hexagonal close-packed Os, uniaxial strain ∥ [11-20]: +2%, transverse dimensions constant; PBEsol; density of states within about 0.2 eV of the Fermi level: 0.588 states/eV per atom; mean Fermi velocity: 7.780 10⁵ m/s; energy relative to the unstrained cell: 12.74 meV/atom; uniaxial stress, positive in tension: 14.34 GPa
Zr6BSn2 [#189]; WC+SOC (remark: doubtful); density of states within about 0.2 eV of the Fermi level: 0.676 states/eV per atom